Calculated properties

Within r²SCAN+rVV10, a monolayer of SiSe isostructural with SnS (uniform P reversal, clamped lattice) (remark: not checked against measurements; the gap closes away from the polar form, so it's sensitive to the k-mesh) is found to have an E_barrier (polarization switching) of 732.40 meV per 4-atom cell.